Relaxed structures from a DFT study of an O vacancy near the interface of SiO2 on relaxed Si0.75Ge0.25(001)

They can include metastable forms and reference structures, such as a clean host or a free molecule. Learned potentials proposed many of the starting structures, and made any amorphous part.

A periodic cell (Ge24H4O71Si112), relaxed in r2SCAN:
211
Lattice="10.9898 0 0 0 10.9898 0 0.0872 0.6446 30.3031" pbc="T T T"
H 2.718 8.364 0.043
O 10.617 5.274 0.111
O 10.897 0.377 0.294
O 3.505 10.982 0.349
Ge 6.602 1.217 0.542
Ge 1.715 7.334 0.545
O 5.266 9.141 0.458
Si 4.684 4.716 0.675
Si 6.556 6.281 0.705
Si 0.935 1.55 0.798
Si 9.843 10.2 0.766
Si 9.482 4.382 0.854
Si 5.761 8.235 1.737
Si 2.728 0.42 1.769
Si 5.581 2.919 1.926
Si 2.868 5.704 1.877
Si 0.093 8.508 1.918
Si 8.194 0.21 2.051
Si 10.805 2.981 2.163
Si 8.192 5.668 2.243
Si 4.203 7.099 3.239
Si 1.531 9.839 3.222
Si 4.138 1.614 3.256
Si 1.434 4.339 3.256
Si 9.678 7.149 3.317
Si 6.938 9.669 3.282
Si 9.524 1.558 3.476
Si 6.92 4.164 3.462
Ge 5.495 0.12 4.606
Si 2.849 8.463 4.638
Ge 0.064 0.147 4.668
Si 2.792 2.97 4.655
Ge 5.499 5.648 4.691
Ge 0.048 5.699 4.67
Si 8.335 8.451 4.731
Si 8.269 2.911 4.882
Ge 6.869 1.488 6.14
Ge 1.439 1.581 6.077
Si 4.126 4.291 6.107
Si 9.681 4.316 6.129
Ge 6.946 7.042 6.09
Ge 1.458 7.095 6.072
Si 4.158 9.785 6.082
Si 9.683 9.787 6.122
Si 2.813 0.169 7.462
Si 0.054 2.943 7.478
Si 5.499 2.919 7.482
Si 2.794 5.673 7.475
Si 8.312 5.664 7.495
Si 0.054 8.431 7.492
Si 5.539 8.436 7.452
Si 8.313 11.138 7.495
Si 4.146 1.554 8.846
Si 9.669 1.562 8.829
Si 1.438 4.284 8.835
Si 6.935 4.264 8.823
Si 4.168 7.062 8.812
Si 9.657 7.056 8.846
Si 1.455 9.783 8.839
Si 6.931 9.769 8.828
Si 2.811 2.938 10.21
Si 8.324 2.926 10.202
Ge 11.017 5.631 10.216
Ge 5.53 5.652 10.19
Si 2.83 8.419 10.211
Si 8.287 8.429 10.201
Ge 0.058 11.158 10.222
Ge 5.546 11.154 10.218
Ge 6.964 1.576 11.636
Si 4.158 4.284 11.603
Si 9.655 4.252 11.635
Ge 1.454 7.015 11.611
Ge 6.924 7.051 11.618
Si 4.184 9.763 11.616
Si 9.645 9.765 11.582
Ge 1.466 1.58 11.653
Si 10.99 8.377 12.922
Si 0.061 2.951 13.048
Si 5.562 2.995 12.982
Si 2.804 5.599 13.023
Si 8.301 5.643 12.977
Si 5.515 8.4 13.022
Si 2.863 11.142 12.994
Si 8.347 11.141 12.993
Si 1.391 9.732 14.207
Si 4.267 1.577 14.316
Si 9.689 6.964 14.331
Si 6.999 9.72 14.316
Si 9.68 1.565 14.367
Si 6.889 4.394 14.387
Si 4.091 7.028 14.374
Si 1.459 4.262 14.475
Si 8.309 3.011 15.647
Si 2.638 8.367 15.668
Si 8.379 8.363 15.687
Ge 0.087 11.099 15.688
Ge 5.691 11.149 15.666
Si 2.846 2.807 15.773
Ge 5.494 5.795 15.847
Ge 0.095 5.718 15.884
Ge 3.77 10.124 16.731
Si 2.028 0.799 16.866
Si 10.154 9.297 16.938
Si 7.121 1.565 16.991
Si 4.207 4.218 17.121
Ge 9.758 4.127 17.214
Si 6.928 7.253 17.184
Si 0.905 7.643 17.17
H 10.754 3.055 17.674
O 8.367 0.929 17.881
O 3.241 5.042 18.219
O 7.582 6.155 18.185
O 6.354 8.425 18.201
H 3.972 9.747 18.187
Si 5.481 2.584 18.278
O 1.856 0.652 18.534
O 9.721 9.741 18.472
O 4.366 1.438 18.664
O 1.113 7.503 18.839
Si 8.758 5.395 18.986
Si 8.843 10.956 19.083
Si 2.945 1.452 19.433
O 0.846 5.013 19.432
O 2.308 2.913 19.46
Si 2.363 4.49 19.465
O 9.77 6.515 19.605
O 6.104 3.035 19.706
Si 6.485 9.088 19.675
O 7.479 10.357 19.724
Si 0.378 6.499 19.923
O 9.751 0.789 20.159
O 5.022 9.579 20.203
O 8.08 4.651 20.262
Si 6.621 4.15 20.733
O 5.536 5.351 20.741
O 7.032 8.006 20.767
O 3.217 0.993 20.946
O 2.952 4.938 20.896
O 3.835 7.36 20.92
Si 4.163 5.855 21.405
Si 4.23 8.845 21.419
Si 10.288 11.439 21.654
O 2.891 9.61 21.881
O 9.794 9.936 21.907
O 0.899 11.443 21.906
Si 2.474 11.166 22.116
O 6.734 3.451 22.168
Si 0.463 6.526 22.395
Si 6.768 7.99 22.369
O 5.315 8.685 22.634
O 9.612 1.457 22.707
O 10.272 7.573 22.721
O 6.807 6.465 22.88
O 10.841 5.145 23.041
O 4.163 5.761 23.016
Si 9.495 8.908 23.096
O 7.894 8.779 23.196
O 1.808 6.841 23.289
O 3.006 0.591 23.582
Si 6.375 3.062 23.684
O 4.971 2.292 23.794
Si 3.085 6.264 24.125
Si 9.087 1.9 24.168
O 7.486 2.022 24.198
Si 10.008 4.892 24.416
Si 7.044 5.9 24.383
O 9.729 3.319 24.523
O 6.372 4.437 24.545
O 8.641 5.752 24.53
O 10.013 9.371 24.529
Si 3.922 1.405 24.64
O 2.731 5.003 25.059
O 3.777 7.391 25.066
O 9.463 0.834 25.307
O 2.963 2.429 25.434
O 6.387 6.963 25.422
O 10.857 5.298 25.728
Si 10.125 10.424 25.718
O 4.66 11.459 25.746
O 0.715 10.626 25.978
Si 3.114 3.869 26.136
Si 5.017 7.521 26.121
O 5.128 9.054 26.627
O 4.574 4.066 26.806
Si 4.485 10.485 27.042
O 9.419 9.842 27.061
Si 10.565 5.207 27.31
O 2.907 10.34 27.349
O 2.132 3.924 27.392
O 4.771 6.601 27.432
Si 1.413 10.896 27.409
O 1.258 1.469 27.726
O 9.064 5.722 27.661
O 10.679 3.68 27.892
Si 5.107 5.094 27.938
O 6.688 4.775 28.047
O 0.661 6.199 28.009
Si 1.125 2.988 28.215
O 5.113 11.064 28.438
Si 10.037 9.56 28.53
O 0.604 10.046 28.522
Si 7.931 5.484 28.789
O 10.073 8.017 28.965
O 4.438 4.925 29.407
Si 0.3 7.006 29.371
O 7.357 6.851 29.488
H 7.412 2.401 29.621
O 9.212 10.357 29.667
O 1.499 3.037 29.779
O 8.546 4.521 29.96
Si 5.073 11.229 30.076

A periodic cell (Ge24H4O71Si112, charge +2), relaxed in r2SCAN:
211
Lattice="10.9898 0 0 0 10.9898 0 0.0872 0.6446 30.3031" pbc="T T T"
H 2.725 8.378 0.032
O 10.627 5.291 0.115
O 10.888 0.387 0.307
O 3.502 10.974 0.348
O 5.266 9.135 0.441
Ge 6.594 1.21 0.509
Ge 1.713 7.341 0.499
Si 4.674 4.71 0.645
Si 6.562 6.27 0.68
Si 9.832 10.201 0.735
Si 0.93 1.564 0.778
Si 9.489 4.381 0.816
Si 5.761 8.238 1.719
Si 2.728 0.416 1.757
Si 2.857 5.708 1.849
Si 5.577 2.916 1.906
Si 0.09 8.504 1.894
Si 8.181 0.218 2.032
Si 10.799 2.993 2.166
Si 8.197 5.664 2.231
Si 4.134 1.622 3.234
Si 1.433 4.347 3.233
Si 4.189 7.102 3.207
Si 1.516 9.841 3.193
Si 9.676 7.15 3.287
Si 6.939 9.672 3.26
Si 9.512 1.563 3.448
Si 6.912 4.167 3.432
Ge 5.492 0.127 4.599
Si 2.789 2.976 4.648
Si 2.845 8.468 4.627
Ge 0.061 0.151 4.66
Ge 0.044 5.706 4.665
Ge 5.487 5.667 4.678
Si 8.325 8.452 4.722
Si 8.256 2.92 4.876
Ge 6.865 1.49 6.124
Ge 1.437 1.585 6.058
Si 4.127 4.295 6.086
Si 9.676 4.319 6.108
Ge 6.941 7.043 6.073
Ge 1.459 7.1 6.051
Si 4.155 9.788 6.061
Si 9.68 9.787 6.1
Si 2.811 0.172 7.463
Si 0.051 2.945 7.479
Si 5.493 2.928 7.488
Si 2.795 5.679 7.477
Si 8.305 5.668 7.497
Si 0.052 8.435 7.493
Si 5.534 8.439 7.456
Si 8.309 11.136 7.498
Si 4.145 1.554 8.838
Si 9.665 1.563 8.817
Si 1.439 4.286 8.822
Si 6.933 4.267 8.816
Si 4.167 7.064 8.804
Si 9.656 7.058 8.835
Si 1.456 9.784 8.829
Si 6.928 9.771 8.821
Si 2.807 2.94 10.222
Si 8.321 2.927 10.214
Ge 11.018 5.636 10.225
Ge 5.528 5.657 10.207
Si 2.825 8.422 10.223
Si 8.284 8.429 10.212
Ge 0.056 11.162 10.231
Ge 5.545 11.157 10.232
Ge 6.962 1.578 11.64
Si 4.155 4.285 11.606
Si 9.656 4.256 11.634
Ge 1.456 7.014 11.612
Ge 6.925 7.054 11.623
Si 4.183 9.763 11.616
Si 9.646 9.766 11.579
Ge 1.463 1.58 11.655
Si 10.989 8.379 12.939
Si 5.561 2.998 13
Si 2.801 5.601 13.042
Si 8.302 5.646 12.993
Si 5.511 8.403 13.041
Si 2.861 11.143 13.006
Si 8.348 11.142 13.008
Si 0.059 2.955 13.064
Si 1.395 9.732 14.215
Si 4.263 1.575 14.322
Si 9.692 6.964 14.341
Si 7.004 9.718 14.323
Si 9.681 1.565 14.379
Si 6.889 4.398 14.399
Si 4.088 7.031 14.386
Si 1.456 4.264 14.488
Si 8.314 3.021 15.663
Si 2.637 8.371 15.685
Si 8.379 8.362 15.701
Ge 0.087 11.096 15.7
Ge 5.689 11.149 15.676
Si 2.848 2.807 15.784
Ge 0.09 5.717 15.908
Ge 5.493 5.798 15.862
Ge 3.773 10.127 16.746
Si 2.03 0.799 16.879
Si 7.121 1.567 16.997
Si 10.15 9.298 16.956
Si 4.202 4.224 17.135
Ge 9.757 4.126 17.246
Si 6.923 7.257 17.2
Si 0.903 7.649 17.188
H 10.758 3.048 17.679
O 8.374 0.925 17.862
O 3.23 5.057 18.208
O 7.579 6.148 18.179
O 6.349 8.433 18.198
H 3.981 9.75 18.2
Si 5.479 2.585 18.293
O 1.854 0.653 18.536
O 9.712 9.747 18.478
O 4.359 1.445 18.667
O 1.117 7.517 18.844
Si 8.754 5.41 19.008
Si 8.834 10.966 19.089
Si 2.936 1.463 19.442
O 2.299 2.925 19.427
O 0.837 5.031 19.421
Si 2.352 4.502 19.462
O 9.769 6.539 19.593
O 6.13 3.04 19.698
Si 6.473 9.1 19.679
O 7.458 10.377 19.707
Si 0.375 6.514 19.934
O 9.737 0.808 20.154
O 5.005 9.584 20.194
O 8.08 4.669 20.28
Si 6.618 4.157 20.744
O 5.527 5.35 20.726
O 7.028 8.019 20.763
O 2.946 4.941 20.888
O 3.829 7.363 20.916
O 3.2 1.012 20.952
Si 4.159 5.859 21.401
Si 4.217 8.85 21.417
Si 10.271 11.432 21.649
O 2.877 9.617 21.869
O 9.784 9.917 21.856
O 0.88 11.445 21.898
Si 2.455 11.169 22.115
O 6.717 3.451 22.172
Si 0.459 6.534 22.398
Si 6.761 8 22.368
O 5.307 8.696 22.628
O 9.578 1.419 22.718
O 10.27 7.577 22.73
O 6.795 6.473 22.871
O 10.838 5.145 23.022
O 4.16 5.757 23.01
Si 9.49 8.919 23.074
O 7.891 8.785 23.193
O 1.808 6.843 23.282
O 2.986 0.591 23.579
Si 6.356 3.066 23.691
O 4.943 2.313 23.8
Si 3.082 6.262 24.117
Si 9.058 1.896 24.168
O 7.457 2.016 24.203
Si 9.995 4.89 24.389
Si 7.041 5.906 24.373
O 9.702 3.322 24.491
O 6.37 4.444 24.547
O 8.639 5.763 24.516
O 10.023 9.424 24.488
Si 3.9 1.408 24.633
O 2.723 5.001 25.05
O 3.774 7.387 25.062
O 9.445 0.861 25.334
O 2.936 2.417 25.443
O 6.389 6.967 25.421
O 10.853 5.281 25.706
Si 10.117 10.447 25.701
O 4.643 11.458 25.735
O 0.705 10.651 25.981
Si 3.101 3.865 26.122
Si 5.016 7.52 26.109
O 5.122 9.051 26.626
O 4.564 4.055 26.794
O 9.415 9.828 27.037
Si 4.471 10.48 27.02
Si 10.558 5.199 27.281
O 2.128 3.934 27.39
O 4.772 6.6 27.427
O 2.899 10.333 27.357
Si 1.408 10.899 27.408
O 9.059 5.721 27.642
O 1.267 1.466 27.764
O 10.671 3.681 27.89
Si 5.096 5.089 27.912
O 6.676 4.761 28.048
O 0.647 6.198 27.99
Si 1.122 2.995 28.203
O 5.104 11.065 28.423
Si 10.027 9.558 28.502
O 0.592 10.043 28.521
Si 7.925 5.479 28.757
O 10.055 8.02 28.968
Si 0.285 7.009 29.339
O 4.426 4.921 29.391
O 7.357 6.846 29.476
H 7.414 2.416 29.606
O 9.203 10.361 29.647
O 1.485 3.065 29.78
O 8.547 4.525 29.943
Si 5.063 11.22 30.047

A periodic cell (Ge24H4O71Si112, charge +1, net moment 1 μB), relaxed in r2SCAN:
211
Lattice="10.9898 0 0 0 10.9898 0 0.0872 0.6446 30.3031" pbc="T T T"
H 2.735 8.368 0.063
O 10.65 5.249 0.176
O 10.919 0.372 0.309
O 5.291 9.135 0.438
O 3.505 10.952 0.401
Ge 6.592 1.223 0.539
Ge 1.734 7.341 0.574
Si 4.684 4.716 0.729
Si 6.556 6.28 0.745
Si 0.961 1.529 0.847
Si 9.85 10.2 0.752
Si 9.499 4.377 0.916
Si 5.762 8.247 1.739
Si 2.737 0.402 1.817
Si 5.59 2.916 1.949
Si 2.87 5.712 1.907
Si 0.095 8.515 1.923
Si 8.196 0.216 2.032
Si 10.822 2.97 2.194
Si 8.201 5.681 2.276
Si 4.205 7.117 3.246
Si 1.527 9.835 3.24
Si 4.145 1.621 3.277
Si 1.438 4.346 3.273
Si 9.684 7.167 3.328
Si 6.939 9.685 3.275
Si 9.52 1.553 3.476
Si 6.923 4.169 3.474
Ge 5.503 0.13 4.608
Si 2.851 8.471 4.642
Ge 0.062 0.156 4.666
Si 2.797 2.984 4.663
Ge 0.049 5.712 4.674
Ge 5.501 5.664 4.684
Si 8.334 8.473 4.726
Si 8.274 2.916 4.879
Ge 6.869 1.504 6.133
Ge 1.432 1.599 6.068
Si 4.127 4.315 6.098
Si 9.675 4.329 6.12
Ge 1.459 7.115 6.064
Ge 6.941 7.061 6.076
Si 4.154 9.801 6.075
Si 9.68 9.809 6.113
Si 2.807 0.188 7.444
Si 5.535 8.454 7.436
Si 8.314 0.172 7.481
Si 5.5 2.944 7.462
Si 0.049 2.962 7.464
Si 2.795 5.701 7.457
Si 8.303 5.682 7.474
Si 0.053 8.455 7.47
Si 4.14 1.583 8.809
Si 9.662 1.586 8.814
Si 1.429 4.323 8.796
Si 6.926 4.287 8.805
Si 4.163 7.089 8.797
Si 9.652 7.082 8.802
Si 1.445 9.81 8.819
Si 6.928 9.794 8.796
Si 2.803 2.981 10.15
Si 8.289 8.452 10.15
Si 8.317 2.954 10.179
Ge 5.521 5.674 10.17
Ge 11.005 5.669 10.17
Si 2.818 8.45 10.183
Ge 0.049 11.185 10.204
Ge 5.545 11.188 10.168
Si 9.623 9.783 11.545
Ge 6.949 1.603 11.599
Ge 1.459 1.651 11.591
Si 4.131 4.304 11.566
Si 9.651 4.3 11.588
Ge 1.427 7.049 11.573
Ge 6.937 7.082 11.566
Si 4.179 9.811 11.556
Si 5.54 3.021 12.938
Si 8.297 5.669 12.94
Si 5.526 8.444 12.93
Si 10.975 8.415 12.895
Si 2.877 11.236 12.902
Si 8.324 11.156 12.947
Si 0.05 3.01 12.995
Si 2.76 5.619 12.971
Si 1.381 9.869 14.071
Si 4.115 7.047 14.226
Si 4.256 1.62 14.294
Si 9.663 1.608 14.272
Si 6.853 4.431 14.326
Si 9.637 7.022 14.315
Si 6.959 9.752 14.274
Si 1.452 4.274 14.466
Si 2.727 8.502 15.396
Si 8.226 2.968 15.539
Ge 0.106 11.22 15.605
Ge 5.666 11.173 15.649
Si 8.311 8.399 15.662
Si 2.851 2.847 15.771
Ge 5.449 5.838 15.758
Ge 11.01 5.711 15.872
Ge 3.735 10.161 16.725
Si 0.954 7.928 16.758
Si 10.097 9.439 16.778
Si 2.023 0.86 16.877
Si 7.114 1.554 16.997
Si 4.236 4.26 17.089
Si 6.845 7.259 17.137
Ge 9.608 4.002 17.17
H 10.678 3.005 17.629
O 8.363 0.951 17.904
O 7.394 6.038 18.069
O 3.337 5.11 18.219
O 6.323 8.392 18.209
H 3.921 9.675 18.153
Si 5.507 2.637 18.265
O 1.183 7.599 18.407
O 9.782 9.787 18.358
O 1.871 0.742 18.541
Si 0.221 6.309 18.479
O 4.391 1.502 18.68
Si 8.605 5.361 18.88
O 9.746 6.536 19.103
Si 8.878 10.933 19.066
O 0.88 5.046 19.173
Si 2.406 4.574 19.432
Si 2.969 1.522 19.456
O 2.363 2.998 19.473
O 6.177 3.155 19.645
Si 6.498 9.048 19.687
O 7.544 10.271 19.691
O 9.767 0.715 20.18
O 5.063 9.609 20.214
O 8.043 4.834 20.299
Si 6.597 4.23 20.764
O 5.449 5.36 20.815
O 7.023 7.95 20.773
O 2.846 5.064 20.885
O 3.832 7.427 20.927
O 3.237 1.051 20.96
Si 4.08 5.926 21.448
Si 4.263 8.892 21.442
Si 10.314 11.391 21.685
O 0.922 0.519 21.89
O 2.931 9.668 21.891
O 9.956 9.855 21.967
Si 2.487 11.212 22.13
O 6.73 3.459 22.154
Si 6.797 7.971 22.392
O 5.356 8.698 22.647
O 9.576 1.402 22.707
Si 0.471 6.347 22.678
O 10.216 7.387 22.653
O 6.831 6.458 22.942
O 4.046 5.842 23.051
Si 9.57 8.784 23.095
O 7.955 8.773 23.156
O 10.828 4.961 23.255
O 2.978 0.607 23.611
Si 6.335 3.053 23.668
O 1.684 6.85 23.667
O 4.936 2.274 23.761
Si 9.024 1.765 24.185
O 7.439 2.009 24.171
Si 3.072 6.274 24.281
Si 7.03 5.851 24.44
O 6.273 4.422 24.534
Si 9.965 4.695 24.596
O 8.603 5.569 24.633
O 10.11 9.137 24.558
Si 3.933 1.383 24.662
O 9.721 3.112 24.707
O 9.279 0.56 25.208
O 2.815 4.962 25.161
O 3.819 7.392 25.175
O 3.004 2.381 25.516
O 6.422 6.932 25.488
Si 10.095 10.262 25.701
O 4.704 11.412 25.723
O 10.838 5.151 25.863
O 0.647 10.658 25.97
Si 3.15 3.815 26.229
Si 5.068 7.504 26.213
O 5.176 9.039 26.711
O 4.601 4.001 26.913
Si 4.485 10.471 27.043
O 9.421 9.689 27.062
O 2.892 10.32 27.268
O 2.129 3.884 27.449
Si 10.577 5.145 27.446
Si 1.396 10.871 27.387
O 4.819 6.566 27.506
O 1.263 1.428 27.777
O 9.082 5.688 27.758
Si 5.13 5.056 28.016
O 10.695 3.638 28.07
O 6.707 4.728 28.129
O 0.679 6.173 28.078
Si 1.156 2.938 28.297
O 5.056 11.089 28.448
Si 10.047 9.502 28.54
O 0.615 9.981 28.492
Si 7.936 5.459 28.867
O 10.076 7.985 29.057
Si 0.318 6.986 29.435
O 4.436 4.908 29.472
O 7.353 6.838 29.532
H 7.393 2.412 29.616
O 9.237 10.361 29.645
O 1.597 2.986 29.843
O 8.544 4.508 30.049
Si 5.061 11.23 30.085

A periodic cell (Ge24H4O71Si112, charge +2), relaxed in r2SCAN:
211
Lattice="10.9898 0 0 0 10.9898 0 0.0872 0.6446 30.3031" pbc="T T T"
H 2.718 8.364 0.052
O 10.627 5.242 0.155
O 10.909 0.371 0.285
O 5.283 9.125 0.432
O 3.488 10.942 0.4
Ge 6.577 1.226 0.544
Ge 1.725 7.342 0.586
Si 4.673 4.719 0.74
Si 9.837 10.198 0.727
Si 6.549 6.275 0.754
Si 0.948 1.518 0.854
Si 9.496 4.37 0.932
Si 5.751 8.244 1.742
Si 2.723 0.392 1.822
Si 2.858 5.71 1.915
Si 0.074 8.517 1.918
Si 8.187 0.21 2.02
Si 5.573 2.915 1.954
Si 10.819 2.964 2.202
Si 8.192 5.675 2.282
Si 4.193 7.119 3.249
Si 1.508 9.833 3.241
Si 4.128 1.618 3.279
Si 1.427 4.344 3.281
Si 9.669 7.168 3.33
Si 6.928 9.686 3.272
Si 9.505 1.547 3.473
Si 6.908 4.167 3.479
Ge 5.489 0.129 4.607
Si 2.834 8.471 4.643
Ge 0.047 0.154 4.669
Si 2.784 2.982 4.669
Ge 0.034 5.712 4.676
Ge 5.488 5.664 4.687
Si 8.319 8.474 4.727
Si 8.259 2.91 4.878
Ge 6.852 1.503 6.133
Ge 1.415 1.601 6.07
Si 4.112 4.317 6.102
Si 9.657 4.329 6.118
Ge 1.443 7.115 6.065
Ge 6.925 7.065 6.078
Si 4.137 9.803 6.074
Si 9.663 9.809 6.115
Si 2.79 0.192 7.445
Si 5.517 8.457 7.437
Si 8.296 0.172 7.481
Si 5.485 2.945 7.462
Si 0.03 2.965 7.465
Si 2.778 5.703 7.458
Si 8.286 5.683 7.473
Si 0.037 8.455 7.47
Si 4.122 1.589 8.81
Si 9.643 1.589 8.813
Si 1.409 4.328 8.798
Si 6.907 4.29 8.805
Si 4.142 7.093 8.798
Si 9.635 7.084 8.802
Si 1.426 9.813 8.819
Si 6.909 9.798 8.797
Si 2.783 2.986 10.149
Si 8.271 8.454 10.148
Si 8.3 2.959 10.178
Ge 5.498 5.676 10.168
Ge 10.989 5.677 10.174
Si 2.8 8.458 10.185
Ge 5.527 11.193 10.169
Ge 11.017 11.185 10.204
Si 9.599 9.786 11.548
Ge 1.44 1.65 11.584
Ge 6.928 1.613 11.598
Si 4.102 4.315 11.568
Si 9.635 4.304 11.587
Ge 1.407 7.064 11.578
Ge 6.914 7.085 11.557
Si 4.161 9.819 11.56
Si 5.512 3.03 12.932
Si 8.272 5.674 12.93
Si 5.508 8.446 12.927
Si 10.957 8.43 12.907
Si 2.855 11.242 12.905
Si 8.297 11.162 12.946
Si 11.025 3.007 12.988
Si 2.739 5.64 12.979
Si 1.364 9.885 14.092
Si 4.098 7.068 14.239
Si 4.234 1.63 14.294
Si 9.65 1.604 14.263
Si 6.819 4.447 14.314
Si 9.598 7.033 14.307
Si 6.931 9.758 14.275
Si 1.43 4.279 14.456
Si 2.711 8.522 15.421
Si 8.18 2.956 15.494
Ge 0.098 11.246 15.627
Si 8.302 8.425 15.665
Ge 5.615 11.159 15.652
Si 2.851 2.888 15.768
Ge 10.96 5.695 15.842
Ge 5.444 5.868 15.769
Si 0.949 7.9 16.767
Si 10.112 9.436 16.778
Ge 3.671 10.201 16.777
Si 1.994 0.953 16.908
Si 7.094 1.533 16.955
Si 4.248 4.285 17.107
Si 6.835 7.306 17.147
Ge 9.518 3.97 17.153
H 10.58 2.967 17.615
O 8.344 0.925 17.866
O 7.383 6.098 18.096
Si 5.523 2.627 18.243
O 6.318 8.441 18.234
H 3.868 9.713 18.207
O 3.362 5.129 18.255
Si 0.188 6.167 18.367
O 1.169 7.457 18.388
O 9.792 9.775 18.364
O 1.825 0.995 18.577
O 4.399 1.504 18.678
Si 8.562 5.351 18.884
O 0.858 4.874 19.038
Si 8.893 10.942 19.033
O 9.776 6.439 19.127
Si 3.017 1.588 19.51
Si 2.4 4.634 19.455
O 6.258 3.069 19.625
Si 6.523 9.088 19.706
O 7.594 10.288 19.734
O 2.633 3.111 19.807
O 9.813 0.744 20.12
O 7.968 4.877 20.317
O 5.12 9.69 20.279
Si 6.555 4.179 20.739
O 5.287 5.188 20.755
O 7.039 7.967 20.79
O 2.615 5.413 20.856
O 3.271 0.949 20.957
O 4.026 7.478 20.988
Si 4.038 5.943 21.419
Si 4.353 8.959 21.51
Si 10.333 11.437 21.623
O 0.934 0.472 21.891
O 2.97 9.63 21.982
O 9.886 9.924 21.956
Si 2.504 11.181 22.147
O 6.722 3.459 22.157
Si 6.818 7.956 22.4
O 10.419 7.472 22.511
O 9.605 1.485 22.622
O 5.452 8.789 22.719
O 6.755 6.431 22.929
O 4.032 5.752 23.022
Si 9.625 8.822 23.061
Si 0.424 6.46 23.157
O 8.052 8.614 23.198
O 10.89 4.993 23.327
O 2.961 0.621 23.627
Si 6.341 3.036 23.661
O 1.817 6.914 23.68
O 4.956 2.244 23.761
Si 9.048 1.725 24.119
O 7.477 2.017 24.16
Si 3.208 6.233 24.314
Si 7.022 5.826 24.419
O 6.272 4.4 24.547
O 8.614 5.515 24.521
O 10.245 9.05 24.52
Si 3.939 1.377 24.67
O 9.786 3.04 24.707
Si 9.94 4.617 24.651
O 9.311 11.434 25.039
O 2.791 4.977 25.19
O 3.952 7.366 25.154
O 3.021 2.401 25.507
O 6.516 6.917 25.505
Si 10.157 10.215 25.656
O 4.712 11.413 25.731
O 10.808 5.163 25.872
O 0.684 10.667 25.939
Si 5.171 7.51 26.24
Si 3.158 3.812 26.255
O 5.239 9.051 26.701
O 4.609 4.031 26.907
O 9.456 9.666 27.004
Si 4.508 10.467 27.052
O 2.913 10.277 27.24
Si 1.427 10.857 27.373
O 2.13 3.879 27.459
Si 10.573 5.129 27.483
O 4.88 6.577 27.517
O 1.31 1.416 27.758
O 9.071 5.655 27.759
O 10.7 3.603 28.04
Si 5.147 5.058 28.039
O 6.714 4.697 28.143
O 0.681 6.158 28.078
Si 1.165 2.915 28.305
Si 10.057 9.494 28.51
O 0.626 9.969 28.455
O 5.051 11.091 28.454
Si 7.935 5.435 28.891
O 10.08 7.975 29.011
Si 0.319 6.987 29.439
O 4.424 4.918 29.472
O 7.349 6.818 29.534
H 7.362 2.403 29.606
O 9.245 10.364 29.597
O 1.589 2.977 29.846
O 8.549 4.483 30.06
Si 5.052 11.228 30.101
